Calculated properties

Compound	Space group	Functional	Density [g/cm³]	Energy above competing phases [meV/atom]	Cohesive energy [eV/atom]	States at Fermi level [per eV per atom]
Ba4BiAs	P4/nmm	DFT-PBE	5.47	54	3.00	0.58
CaLuPd2	#225	DFT (r2SCAN)	8.68	52	4.44	0.47